DFT results

crystal	system	method	remark	minimum bond length from adsorbed-species carbon to surface ruthenium [Å]
adsorbed C atom on N-precovered Ru(0001), N precoverage 3.9 × 10¹⁴ cm⁻²	periodic surface cell of 1.02 square nanometres	rev-vdW-DF2	the layer rearranges into a higher form than its reference, and a lower one may exist; the search may have missed a lower arrangement of the layer	1.92